| crystal | space group | method | energy of mixing from Mo2CrPdN and W2CrPdN in the P4/mmm structure [meV/atom] |
|---|---|---|---|
| MoWCrPdN | Pmmm | MACE-MPA-0 (machine-learned potential) | -1.236 |